HSE06 + Boltzmann transport with a constant mean free path gives AgYSi (P-62m) (r2SCAN structure) (remark: the same calculation in r2SCAN missed its lab check; so anisotropic that a polycrystal's value can lie far from the mean) an ordinary weak-field Hall coefficient at 295 K (negative if electron-like) (field along a) of -65.0 ×10⁻¹⁰ m³/C, an ordinary weak-field Hall coefficient at 295 K (negative if electron-like) (field along c) of 112 ×10⁻¹⁰ m³/C and an ordinary weak-field Hall coefficient at 295 K (negative if electron-like) (averaged over directions) of -6.09 ×10⁻¹⁰ m³/C.

DD-r2SCAN gives F on O's site next to Li on Zn's site in InGaZnO4 (P2/m) (with its cations ordered, in its lowest form at each charge) (remark: not checked against measurements) a relaxation volume (charge 0) of -1.8 Å³, a slope of the formation energy with tensile biaxial strain in the (001) plane (charge 0) of -35 meV/% and a slope of the formation energy with tensile strain under uniaxial stress along [100] (charge 0) of -13 meV/%.

r2SCAN+rVV10 predicts that a polar tetragonal (P4mm) PbTiO₃(001) slab between the (001) faces of two short-circuited platinum electrodes (17 cation planes thick, ending in TiO2, fcc Pt strained to fit the film, abrupt single-domain model, with Zr in place of all the outermost cations at its top interface, polarized away from the top interface) (remark: not checked against measurements) has an out-of-plane polarization in the film's middle as a share of the bulk's of 101 %.

B3LYP-D4/C-PCM with 12 explicit outer waters gives the uncharged aqueous species [Ni(C₂O₄)(H₂O)₄] (octahedral, triplet, ligand bound by 2 carboxyl O; ligand, in any protonation state: oxalate) a mean bond length from Ni to the ligand's carboxyl O of 2.048 Å, a mean bond length from Ni to water of 2.108 Å, a number of hydrogen bonds donated to the outer waters of 7 and a number of hydrogen bonds accepted from the outer waters of 8.

r2SCAN+rVV10 gives CHF₃ on W(110) precovered with 0.5 ML O in threefold hollow sites, (2×1) cell (coverage 0.88 per nm², intact) (remark: not checked against measurements) an adsorption energy (negative if bound) of -0.33 eV.

r2SCAN predicts that Al₄Zr₂C₅ (R-3m) (r2SCAN structure) has a ballistic conductance per area (across the (0001) plane) of 0.0973 ×10¹⁵ S/m², a ballistic conductance per area (across the (10-10) plane) of 0.221 ×10¹⁵ S/m², a ballistic conductance per area (across the (11-20) plane) of 0.223 ×10¹⁵ S/m² and a ballistic conductance per area (across the (10-11) plane) of 0.220 ×10¹⁵ S/m².

ωB97M-V/SMD//B3LYP-D4 predicts that the third intermediate in the aqueous cleavage of the Si-N bond of Si(OSiH3)(NH2)2-NHSiH3 (a cluster model of silicon oxynitride) by HF2⁻ (3 further explicit waters, etchant at 1 mol/L, associative path; at this point: adduct) has a Si-N Wiberg bond order (bond to the leaving group) of 0.40, an intrinsic atomic orbital charge on the central Si of 1.79 e, an intrinsic atomic orbital charge on the leaving N of -0.95 e and a Si-F Wiberg bond order (new bond) of 0.49.

scalar-relativistic r2SCAN gives a pair of neutral K and Br atoms in vacuum (lowest electronic state found, positive if the Br end is positive) a dipole moment (1.8 Å apart) of -4.90 D, a dipole moment (2 Å apart) of -6.29 D, a dipole moment (2.2 Å apart) of -7.38 D and a dipole moment (2.4 Å apart) of -8.37 D.